{"compound": "otherwise H-terminated Si(111)", "system": "band of the Si-H stretch of SiH bonded to three Si (one mode per cell) at the reacting site after the step GeH4(g) → GeH3* + H* (at two neighbouring top atoms (bare Si and bare Si)), supercell cross-section 1.2 nm²", "method": "r2SCAN+rVV10", "remark": "not checked against measurements; the product may have lower forms", "IR band intensity per simulation cell (electric field along the surface normal) [km/mol]": 12}
{"compound": "α-cristobalite SiO2(101) with 4.9 single silanols per nm²", "system": "band of the Ge-O stretch of O bonded to Ge and Hf (mixed with the Hf-O stretch of O bonded to Ge and Hf; one mode per cell) at the reacting site after the step Ge-O-H* + HfCl4 → Ge-O-HfCl3* + HCl (earlier: GeCl4 binds at O-H and loses Cl as HCl, then H2O replaces the grafted group's Cl with OH, releasing HCl (three times)), 1.6 nm² cell", "method": "PBEsol", "remark": "not checked against measurements; the product may have lower forms; rough, from few k-points", "IR intensity per cell summed over both in-plane directions [km/mol]": 360}